Simulation summary

## tetragonal perovskite PbTiO₃, substitutional Ru on the Pb site
DFT-r2SCAN results
remark: the spin is unsure
μ_Ru in the PAW sphere at defect charge state q = 0: 1.78 μB
μ_Ru in the PAW sphere at defect charge state q = -1: 0.84 μB

## ordered Ga₀.₁₂₅Al₀.₈₇₅N (Cm, #8), substitutional Ru on the Al site, an ordered alloy, on the 4b site with 4 N neighbours at a mean 1.89 Å
DFT-r2SCAN results
remark: the spin is unsure
μ_Ru in the PAW sphere at defect charge state q = +2: 0.65 μB
μ_Ru in the PAW sphere at defect charge state q = 0: 0.68 μB
μ_Ru in the PAW sphere at defect charge state q = -2: 2.15 μB